a-TiO2 slab with 4.1 surface OH per nm², tetrakis(dimethylamido)hafnium adsorbed on a full inhibitor layer of bis(dimethylamino)dimethylsilane (bound by SiMe2(NMe2)2 + H* → SiC4H12N* + C2H7N; 2.0 per nm²), 1.46 nm² cell by r²SCAN+rVV10 (remark: one patch of a glass that a learned potential made) -> shortest H–Ti distance between the molecule and the surface (H in the molecule, Ti in the surface) 3.01 Å, z-position of the precursor Hf relative to the top heavy atom of the undisturbed layer 0.9 Å, net Bader charge of the adsorbed molecule 0.03 e
clean (100) surface of TiN, (benzene)(1,3-cyclohexadiene)ruthenium adsorbed on a full inhibitor layer of bis(dimethylamino)dimethylsilane (bound by SiMe2(NMe2)2 → SiC4H12N* + C2H6N*; 1.1 per nm²), 1.78 nm² cell by r²SCAN+rVV10 (remark: its electronic state is in doubt) -> shortest H–Ti distance between the molecule and the surface (H in the molecule, Ti in the surface) 2.81 Å, z-position of the precursor Ru relative to the top heavy atom of the undisturbed layer 2.8 Å, net Bader charge of the adsorbed molecule -0.03 e